Computed values

compound  symmetry  system  functional  remark  result
In6NPAs4  C2  -  GGA-PBEsol  -  calculated gap between filled and empty levels 0.017 eV
CdS(101) surface  P4_2/mnm  10.7 Å thick film  BEEF-vdW  doubtful: it includes the strain energy of another functional's geometry  surface energy 0.43 J/m2
Zr5Pb3Sb  P6_3/mcm  neutral Zr-on-Pb antisite defect, 36-atom supercell  r²SCAN  -  density of states within about 0.4 eV of the Fermi level 0.569 states/eV per atom
Ni3AuInBi  P3m1  (11-20) surface, 8.8 Å film  LDA  doubtful: it includes the strain energy of another functional's geometry  surface energy 1.05 J/m2
Pd2Au7  P-31m  Ni substituting for Au (next to 6 Au and 6 Pd), 1 in 21  HSE06  -  density of states within about 0.4 eV of the Fermi level 0.324 states/eV per atom
Rb2ZrCl4Br2  C2/m  In-on-Zr substitution, site fraction 1/4  MACE-MPA-0+D3(BJ) (machine-learned potential)  -  substitution energy 3.79 eV
B20 CoSi  P213  -  PBEsol+DMFT  -  largest lasting moment of a d shell in the paramagnet 0.048 μB; largest instantaneous moment of a d shell 1.314 μB; mass enhancement of the quasiparticles 1.276
HfNbCuSi2  C2/m  Zr substituting for Nb, 1 in 6  r²SCAN  -  lattice constant a 9.721 Å; lattice constant b 3.801 Å; lattice constant c 9.384 Å; mean distance from the doped site to its 8 nearest neighbours 2.807 Å; change in volume per atom 1.020 %
Co2Pt2NiAl  P4mm  -  r²SCAN  -  energy of formation -0.25 eV/atom
ScMoCr4  F-43m  -  rMS-RPBEl  -  energy of formation 0.18 eV/atom
n = 2 Ruddlesden–Popper Sr3Ti2O7  -  W-on-Sr substitution (12-fold site), site fraction 1/12  r²SCAN+rVV10  doubtful: it includes the strain energy of another functional's geometry  substitution energy 8.95 eV
ordered Mg2IrGe0.5Si0.5  P-6m2  As-on-Ge substitution, site fraction 1/4  MACE-MPA-0 (machine-learned potential)  -  substitution energy 0.06 eV
scheelite-type CsTcO4(001) surface  -  7.0 Å thick film  LDA  -  surface energy 0.25 J/m2
PbFCl-type CaHCl  -  Na-on-Ca substitution, site fraction 1/8  r²SCAN+D3(BJ)  -  calculated widest gap near the Fermi level 3.699 eV; calculated gap between filled and empty levels 0.000 eV
Sr4InAu3N4  I4mm  -  SevenNet-0 (machine-learned potential)  -  volume 19.7 Å³/atom
Sr2IrN2  I4/mmm  -  r²SCAN  -  density of states within about 0.4 eV of the Fermi level 0.571 states/eV per atom
Co5Ga6  Immm  -  GGA-PBEsol  -  bulk modulus 178 GPa
Y2Mn2Ga2B  C2/m  -  MACE-MPA-0 (machine-learned potential)  -  energy of formation -0.40 eV/atom
Ga6Al2N5P3  Pm  neutral Ga vacancy (site 6 of 6), 32-atom cell, chemical potentials of the pure elements  HSE06  doubtful: it includes the strain energy of another functional's geometry  defect formation energy 3.63 eV
MgYAg6  C2/m  Hf-on-Y substitution, site fraction 1/4  HSE06  -  density of states within about 0.4 eV of the Fermi level 0.310 states/eV per atom
Fe2Co5Pt  R3m  Al-on-Co substitution (next to 6 Co and 6 Fe), 20% Al doping  GGA-PBEsol  -  lattice constant a 2.572 Å; lattice constant c 48.49 Å; mean distance from the doped site to its 12 nearest neighbours 2.544 Å; change in volume per atom 1.200 %
IrNiGe2Si2  R-3m  -  BLYP  -  density of states within about 0.4 eV of the Fermi level 0.326 states/eV per atom
NaHF2(001) surface  Pnnm  8.6 Å thick film  r²SCAN  -  calculated smallest direct gap 7.576 eV
TiNb4C4  I4/m  neutral Ti-on-Nb antisite defect, 36-atom supercell  r²SCAN  -  density of states within about 0.4 eV of the Fermi level 0.388 states/eV per atom